{"formula": "WTiS2Te2", "sg": "P-6m2", "xc": "DFT (LDA)", "net moment [μB/atom]": 0.0}